First-principles data

With r²SCAN on r²SCAN+rVV10 geometries, we obtain for a C atom (bonded to H and 2 C, and to 2 Mo of the surface) of intact adsorbed hexafluoroacetylacetone (enol) on bare Mo(110) (coverage 0.89 per nm²) a C Bader charge (ground state) of -0.27 e, an atoms-in-molecules (AIM) charge on C with the core vacancy present and its charge counted of -1.20 e and a number of electrons gained by the adsorbate on core-hole formation from Bader analysis, which overestimates the charge transfer of 0.81.
With ωB97M-V/SMD//B3LYP-D4, we obtain for the aqueous cleavage of the Si-O bond of Si(C3H7)(OH)2-OSiH3 (a cluster model of a low-k film or a silane's monolayer) by water (pure water, 3 explicit water molecules added, via the associative pathway) (remark: this method missed its lab check; the change with temperature is unreliable) an effective activation Gibbs energy at 80 °C (maximum rise above the lowest preceding minimum, reactants included) of 125.9 kJ/mol, a log10 of the pseudo-first-order Eyring rate constant per bond in s⁻¹ at 80 °C in pure water of -5.7, an effective activation Gibbs energy at 160 °C (maximum rise above the lowest preceding minimum, reactants included) of 142.3 kJ/mol and a log10 of the pseudo-first-order Eyring rate constant per bond in s⁻¹ at 160 °C in pure water of -4.2.
With LAK on r²SCAN geometries, we obtain for an O atom (bonded to 3 Ga; 3.39 Å from the defect) (the lower in coupling of 2 such) at an O vacancy (charge +2; the missing O was bonded to 2 Ga and 1 Zn; nearest metals Ga at 2.0 Å, Zn at 2.4 Å, Ga at 2.9 Å, Ga at 3.0 Å and Ga at 3.1 Å) in amorphous Ga-Zn oxide (Ga:Zn = 5:1) (remark: such values missed their lab check; a learned potential made the glass; includes a lasting rearrangement of the glass) an electric quadrupole coupling constant C_Q of the O-17 nucleus of 5.46 MHz.
With PW6B95-D3(BJ)//ωB97X-D3(BJ), we obtain for the gas-phase oxidative addition RhCl(CO)2 + N2H4 → Rh(NH2)2Cl(CO)2 (remark: the same calculation in ωB97M-V missed its lab check on transition metals' reaction enthalpies) an enthalpy change of the reaction at 298 K of -27.6 kJ/mol.
Calculations on t-Hf0.75Zr0.25O2 (space group P42/nmc) with uncompensated vacancies on 3.12% of the O sublattice (unstressed, disorder represented by a single Hf24Zr8O62 quasirandom cell) with DFT (PBEsol) (remark: the same calculation in r2SCAN+rVV10 missed its lab check; functionals disagree widely) yield an average clamped static dielectric constant of 74.9, an ε_min^S (static, smallest principal value) of 18.9, an intermediate principal static κ at fixed strain of 101.6 and a largest principal static dielectric constant at fixed strain of 104.2.
With RPBE-D3//r²SCAN+rVV10, we obtain for AlMe3 adsorbed on fluorinated wurtzite ZnO(0001), with 5.6 bridging F per nm² (coverage 0.92 per nm², intact) (remark: not checked against measurements; the slab has an unscreened polarization field; at best metastable, as a reacted form is lower in r2SCAN+rVV10; a bond of the surface opens) an adsorption energy referenced to half a gas-phase Al2Me6 dimer of -1.39 eV.
Calculations on orthorhombic V3B4 [Immm] (r2SCAN-relaxed structure, a < b < c) with r2SCAN meta-GGA yield an average Fermi velocity of 4.71 ×10⁵ m/s.
Calculations on substitutional Na on the W site in freestanding 2H-WSe2 monolayer with HSE06 hybrid DFT (remark: the spin is unsure; such sites, shapes and spins missed their lab check) yield a μ_spin, net, at charge -1 of 2 μB and a μ_spin, net, at charge -2 of 1 μB.
Calculations on an O atom (neighbours Ga at 1.87 Å (which has 4 O), Ga at 2.02 Å (5 O), In at 2.27 Å (6 O), In at 2.45 Å (6 O)) in InGaZnO4 in the amorphous state (non-defective cell, melt-quench realization 4, spectrum broadened by 1 eV, photon energies calibrated using the experimental ZnO peak) with r²SCAN with a full core hole (remark: such values missed their lab check; a learned potential made the glass) yield a X-ray absorption onset E_onset at the O K edge (0.25 Mb criterion) of 532.29 eV, an intensity-weighted mean energy of the O K-edge absorption (528–548 eV) of 538.54 eV, an E_peak (O K-edge XAS, peak 1 of 2) of 534.6 eV and an E_peak (O K-edge XAS, 2nd of 2 peaks) of 537.7 eV.
With RPBE ΔSCF on r²SCAN+rVV10 geometries, we obtain for a C atom (in C8H13Pt; bonded to 3 H and Pt) of reacted Pt(MeCp)Me3 (split into C8H13Pt (on W) and CH3 (on W)) on clean W(110) surface (at a coverage of 0.88/nm²) (remark: not checked against measurements; other products may be lower) a C 1s binding energy shift relative to C bonded to 3 H and Pt in gas-phase MeCpPtMe3, with the work function of the adsorbate-free surface added of -1.23 eV.
With r²SCAN + Boltzmann transport with a constant mean free path, we obtain for SrZn11 [I41/amd] (r2SCAN structure) (remark: not checked against measurements) a three-axis average of the transverse orbital MR at a field-mean free path product of 100 T nm of 3.3 %, a three-axis average of the transverse orbital MR at a field-mean free path product of 1000 T nm of 61 %, a longitudinal Lorentz-force magnetoresistance Δρ/ρ0 (three-axis mean, B × mean free path = 100 T nm) of 1.6 % and a longitudinal Lorentz-force magnetoresistance Δρ/ρ0 (three-axis mean, B × mean free path = 1000 T nm) of 18 %.
With rev-vdW-DF2 on r²SCAN+rVV10 geometries, we obtain for one W adatom on defective free-standing monolayer 1T-PtSe2 (one Pt vacancy) (remark: the same calculation in r2SCAN+rVV10 missed its lab check; may not be converged; the atom pulls one of the sheet's from its place; a much deeper state that heals the lattice may be missing) a depth of the deepest binding site below the free-atom energy (positive if bound) of 10.27 eV.
With r2SCAN meta-GGA, we obtain for the O atom (of those within 4 Å) whose 1s level changes most at an O vacancy (charge 0) in amorphous In-Ga-Zn-O (In:Ga:Zn = 2:1:3) (remark: such values missed their lab check; a learned potential made the glass; some sites may ionize in a larger cell; some sites include a lasting rearrangement of the glass) a site-averaged magnitude of C_Q for ¹⁷O (8 sites) of 3.74 MHz, a smallest absolute ¹⁷O quadrupole coupling constant C_Q among 8 sites of 1.84 MHz, a ¹⁷O C_Q magnitude (max of 8 sites) of 5.34 MHz and a ¹⁷O C_Q magnitude std. dev. (1σ, 8 sites) of 1.36 MHz.
With PBE0-D4//rev-vdW-DF2, we obtain for gaseous HfC10H30N6Si in the saturated vapor over solid Hf2(C6H18N4Si)2(NMe2)4 (C6H18N4Si has SMILES CN(C)[Si]([N-2])(N(C)C)N(C)C) (molecular crystal, space group P21/c, 2 formula units per primitive cell) (remark: the same calculation in rev-vdW-DF2 missed its lab check on differences between like compounds; melting and decomposition are ignored; this method overstates metal-organics' vapor pressures, on average over tenfold) a mol. frac. at temp. where VP is 1 Torr of 1.7e-20.
Calculations on the gas-phase dissociative electron attachment e⁻ + Cu(NEt2) → Cu + NEt2⁻ with B2GP-PLYP-D3(BJ)//ωB97X-D3(BJ) (remark: not checked against measurements) yield a reaction threshold energy from thermochemistry at 0 K of 1.36 eV.
Calculations on isolated Pb atom on substrate-free 1T-ZrS2 single layer with a cross-layer S vacancy pair on nearest-neighbour top and bottom sites with HSE06+rVV10 on r²SCAN+rVV10 geometries (remark: the same calculation in r2SCAN+rVV10 missed its lab check; may not be converged; the empty opening is metastable) yield an energy at the penetration transition state, referenced to the free atom of -2.11 eV and an energy of the penetration transition state referenced to the adatom on the pristine sheet of 0.14 eV.
Calculations on Au_Si in 4H-SiC [P6_3mc] (at a hexagonal (h) Si lattice site, total spin moment 1 μB in the -2 charge state and 0 μB in the -3 charge state) with HISS + one-dimensional multiphonon theory with HSE06 coupling (remark: such values missed their lab check badly, and real capture can be far faster) yield a direct non-radiative multiphonon capture cross-section for electrons at room temperature, defect initially in charge state -2 of 8.5e-20 cm².
Calculations on AlCl3F* ⟶ AlCl2F* + Cl* at the Al-terminated (110) facet of γ-phase TiAl with optB88-vdW//rev-vdW-DF2 (remark: the same calculation in rev-vdW-DF2 missed its lab check) yield an activation energy from the adsorbed reactant of 0.00 eV.
With DFT-LDA, we obtain for wurtzite GaN with Sc on 50% of the cation sites (stress-free, one quasi-random Ga24Sc24N48 cell) (remark: the same calculation in HSE06 missed its lab check) a computed E_gap (counting any defect levels) of 2.74 eV.
With rev-vdW-DF2, we obtain for the reaction CH3C(CH)NCHCHNC(CH3)CH3* → CH3C(CH)NCHCHNC(CH2)CH3* + H* on Al/Ni-terminated NiAl(110) (remark: this method missed its lab check) an activation energy from the adsorbed reactant of 0.87 eV.
Calculations on the reactant complex of the gas-phase reaction Ru(C2H5)Cp(CO) + B(OH)(OSiH3)2 → RuH(OB(OSiH3)2)(C2H5)Cp(CO) (singlet; second reactant: a molecular model of boron's hydroxyl; surface modeled: silica) with ωB97X-D3(BJ) yield a ΔS with respect to the free reactants at 298 K and 1 bar of -173.5 J/(mol K) and a Hirshfeld partial charge summed over the first reactant's atoms of 0.10 e.
With r²SCAN+rVV10 with HSE06 band edges, we obtain for Hf on Mo's site in 2H-MoTe2 [P63/mmc] a most positive stable charge of 0.00 e and a lowest stable charge state of -2 e.
Calculations on cleavage of iodine from surface-bound SiBr2I2, with SiBr2I and I both staying adsorbed, on NbSi2(10-12) terminated by silicon with rev-vdW-DF2 yield a Si–I distance in the transition state, breaking bond of 2.80 angstrom, a magnitude of the imaginary vibrational wavenumber at the saddle point, slab kept rigid of 22 cm⁻¹, a net adsorbate charge at the transition state from Bader analysis of -0.32 e and a ZPE correction to the forward barrier of -0.02 eV.
Calculations on gaseous PI3 (name: phosphorus triiodide) with CCSD(T)//ωB97X-D3(BJ) (remark: not checked against measurements) yield an adiabatic ionization energy of 8.67 eV, a VEA of 1.08 eV, an adiabatic electron affinity Eea of 2.00 eV and a vertical detachment energy of the anion of 2.91 eV.